Computed values

Compound  Space group  Case  Method  Curie temperature T$_{C}$ by total-energy mapping [K]  expt.
MnOF  P41212  transition: Curie  r2SCAN+U fit to orders, Monte Carlo  131  -
La2CoMnO6  P21/c  -  r2SCAN+U fit to orders, Monte Carlo  238  Curie temperature = 230 K (double perovskite)